Simulation summary

Calculations on BaSnS2 (R-3m, no. 166) with PET-OMat-S (machine-learned potential) yield a formation energy from the elements of -1.20 eV per atom. Calculations on Li4Co3Si (R32, no. 155) with DFT (PBE) yield a volume of 12.7 Å3/atom. Calculations on kesterite-type Cu2ZnSiTe4 with DFT (PBEsol) yield a volume of 25.9 Å3/atom. With DFT (PBEsol), we obtain for CoNiSi2 (P2_1, no. 4) (-3% uniaxial strain along [100]) a computed Eg of 0.00 eV. Calculations on ordered Cs0.5Rb0.5Cl (R-3m, no. 166) with PET-MAD-S 1.6 (machine-learned potential) yield a bulk modulus of 15 GPa. With DFT (PBE), we obtain for VFe2NiP2 (Pmc2_1, no. 26) a lattice constant a of 3.404 Å, a length of lattice vector b of 6.965 Å and a c-axis lattice parameter of 5.997 Å. With optB86b-vdW, we obtain for Pt2Pd2GeSi3 (Pm) an electronic DOS in a window of about ±0.2 eV centered on the Fermi energy of 0.246 states/eV per atom. With PET-OMat-S (machine-learned potential), we obtain for MnCoPdNi (Pmmm, no. 47) (-1% biaxial strain in the (100) plane) a total energy per atom referenced to zero strain of 1.507 meV atom⁻¹ and an average in-plane stress (tensile positive) of -1.952 GPa.